[HSE06+D3(BJ)] C4N5S3 in P-1, uniaxially strained by +2% along [010]: density of electronic states g(E) within roughly 0.4 eV on either side of the Fermi level = 0.151 states/eV per atom
[GGA-PBEsol] CoPd4In3 in P2/m, +1.6% biaxial strain in the (001) plane, other dimensions held: density of electronic states g(E) within roughly 0.4 eV on either side of the Fermi level = 0.648 states/eV per atom, highest spin magnetic moment among all atomic sites = 1.301 μ_B, E_strain = 7.817 meV/atom, mean in-plane stress (negative in compression) = 4.662 GPa